Computed values

r2SCAN+rVV10 run on orthorhombic Y4Te3S [No. 65] finished: states at the Fermi level per eV per atom of its element (Y 4d) = 0.63, states at the Fermi level per eV per atom of its element (Te 5s) = 0.006, states at the Fermi level per eV per atom of its element (Te 5p) = 0.059, states at the Fermi level per eV per atom of its element (S 3p) = 0.024
r2SCAN+rVV10 run on hexagonal Cs4Na2BiAs [No. 187] finished: field gradient Vzz (Bi) = 0.40 ×10²¹ V/m², field gradient's asymmetry (Bi) = 0.00, quadrupole coupling size (Bi) = 4.03 MHz, highest NQR line (Bi) = 0.672 MHz, field gradient Vzz (As) = -4.19 ×10²¹ V/m², field gradient's asymmetry (As) = 0.00
r2SCAN+U run on monoclinic ZnCo4O8 [No. 12] finished: volume = 10.2 Å³ per atom
r2SCAN+rVV10 run on rhombohedral Cs2Ti2S9 [No. 146] finished: mean Bader charge (Cs) = 0.84 e, mean Bader charge (Ti) = 1.78 e, mean Bader charge (S) = -0.58 e
DFT (r2SCAN) run on trigonal La2Rh3PdIn2 [No. 156] finished: formation energy = -0.71 eV per atom
r2SCAN+rVV10 run on Rb2DyYTe4 [P2/m] (remark: 4f levels left out) finished: energy above hull = 0.0 meV/atom, density = 5.28 g/cm³, formation energy with spin-orbit coupling = -1.642 eV/atom
DFT (r2SCAN) run on orthorhombic BaC8 [No. 70] finished: plasma frequency = 4.44 eV, rms Fermi velocity = 7.01 ×10⁵ m/s, resistivity times mean free path = 19.0 ×10⁻¹⁶ Ω m², lowest plasma frequency = 1.44 eV, highest plasma frequency = 5.35 eV, resistivity times mean free path along best axis = 13.4 ×10⁻¹⁶ Ω m²
DFT (r2SCAN) run on hexagonal Ti4AuGeC2 [No. 187] finished: net magnetic moment = 0.00 μB per atom